- (11-20)-oriented rhombohedral In5N2PAs2 surface (R3m), 7.9 Å thin film: BEEF-vdW calculated E_g 0.57 eV
- monoclinic NiAuBaF6 (C2): GGA-PBEsol net magnetization 0.11 μ_B/atom
- D03 GaFe3, Cu_{Fe} defect (next to 8 Fe), substituted fraction x = 1/24: r²SCAN (remark: doubtful) energy of substitution 0.54 eV
- trigonal In2Sc3YN6 (P-3m1), neutral V_{N} defect (next to 3 In and 3 Sc), 36-site supercell: GGA-PBEsol calculated largest eigenvalue gap in the neighborhood of the Fermi level 0.468 eV, calculated HOMO-LUMO gap 0.000 eV